Formula, Symmetry, Theory, Result
LuCoO2, R-3m, r2SCAN+U, mean Bader charge on lutetium atoms 2.20 e; mean Bader charge on cobalt atoms 0.61 e; mean Bader charge on oxygen atoms -1.41 e
Na2AuInCl6, P1, r2SCAN+rVV10, mean Bader charge on sodium atoms 0.89 e; mean Bader charge on gold atoms 0.36 e; mean Bader charge on indium atoms 1.73 e; mean Bader charge on chlorine atoms -0.64 e
Ba3AlSi2, P21/c, DFT (r2SCAN), mean Bader charge on barium atoms 1.17 e; mean Bader charge on aluminum atoms 0.80 e; mean Bader charge on silicon atoms -2.16 e
Sc2Co2Ni15, R-3m, DFT (r2SCAN), mean Bader charge on scandium atoms 1.69 e; mean Bader charge on cobalt atoms 0.16 e; mean Bader charge on nickel atoms -0.25 e
Ba8RhAu2Sb, P2/m, DFT (r2SCAN), mean Bader charge on barium atoms 0.94 e; mean Bader charge on rhodium atoms -2.01 e; mean Bader charge on gold atoms -1.78 e; mean Bader charge on antimony atoms -1.96 e
Pd4AuZn3, P4/mmm, DFT (r2SCAN), mean Bader charge on palladium atoms -0.31 e; mean Bader charge on gold atoms -0.35 e; mean Bader charge on zinc atoms 0.53 e
Mg3Ni6Ga2, Im-3m, DFT (r2SCAN), mean Bader charge on magnesium atoms 1.48 e; mean Bader charge on nickel atoms -0.66 e; mean Bader charge on gallium atoms -0.24 e
Sr2ZnAl3, Pmm2, DFT (r2SCAN), mean Bader charge on strontium atoms 1.33 e; mean Bader charge on zinc atoms -1.07 e; mean Bader charge on aluminum atoms -0.53 e
Ni19Ge12, C2, DFT (r2SCAN), mean Bader charge on nickel atoms -0.11 e; mean Bader charge on germanium atoms 0.18 e
LaPdAgIn, R3m, DFT (r2SCAN), mean Bader charge on lanthanum atoms 1.52 e; mean Bader charge on palladium atoms -0.93 e; mean Bader charge on silver atoms -0.62 e; mean Bader charge on indium atoms 0.04 e
BaPt5Sn2, Immm, DFT (r2SCAN), mean Bader charge on barium atoms 1.31 e; mean Bader charge on platinum atoms -0.60 e; mean Bader charge on tin atoms 0.85 e
Hg4Se3S, Pmn21, r2SCAN+rVV10, mean Bader charge on mercury atoms 0.48 e; mean Bader charge on selenium atoms -0.44 e; mean Bader charge on sulfur atoms -0.58 e